First-principles data

[DFT-r2SCAN] Ba2SrFeN3 (barium strontium iron nitride) in P-3: largest atom-resolved magnetic moment = 1.62 μ_B, μ_0M_s = 0.00 T, min(E_non-FM) − E_FM = -35 meV per magnetic atom
[DFT-r2SCAN] MnGeSi2N5 in P2_1/m: largest atom-resolved magnetic moment = 3.18 μ_B, μ_0M_s = 0.00 T, min(E_non-FM) − E_FM = -101 meV per magnetic atom
[r²SCAN+U] LiMgNiFeO4 in I-4m2: largest atom-resolved magnetic moment = 3.94 μ_B, μ_0M_s = 0.00 T, min(E_non-FM) − E_FM = -124 meV per magnetic atom
[r²SCAN+rVV10] CuSnO3 (copper stannate) in P2_1: largest atom-resolved magnetic moment = 0.60 μ_B, μ_0M_s = 0.00 T, Fermi-level spin polarization magnitude = 0.00 %, min(E_non-FM) − E_FM = -70 meV per magnetic atom